Calculated properties

monoclinic V2MoS6 (space group C2/m, #12), 2D form, 2 monolayers by r²SCAN → E_vac − E_F 5.8 eV